Simulation summary

α-cristobalite SiO2(101) slab terminated by 4.9 single Si–OH groups per nm² of surface, etch step (*O)3Si(OH) + H2O(g) + NH3(g) → (*O)2Si(OH)2 + *OH + NH3(g) (H2O breaking the Si-O back bond, with NH3 as the proton's relay), simulation box with 1.63 nm² in-plane area by RPBE//r2SCAN+rVV10 (remark: not checked against measurements) → simultaneous adsorption energy of both reactant molecules (below zero when bound) -0.58 eV, overall reaction energy (isolated reactants to isolated products) 0.92 eV, reaction energy from separated reactants to separated products at the most favorable site found 0.32 eV, ΔE (separated reactants → adsorbed products) 0.67 eV
Si(100)-(2×1) slab fully H-capped at the dimers, one H per dimer atom, etch step (*Si)2(*SiH)GeF + HF(g) + H2O(g) → (*Si)(*SiH)GeF2 + *SiH + H2O(g) (HF breaking the Ge-Si back bond, with H2O as the proton's relay; Ge in place of the reacting Si atom), periodic surface cell, 1.18 nm² in area by HSE06-D3(BJ)//r2SCAN+rVV10 (remark: not checked against measurements) → joint adsorption energy of both molecules prior to reaction, with negative values for bound states -0.95 eV, overall reaction energy, separated reactants to separated products 0.17 eV, ΔE_rxn (separated reactants → adsorbed products, before desorption) -0.25 eV, ΔE_des of the gaseous product 0.42 eV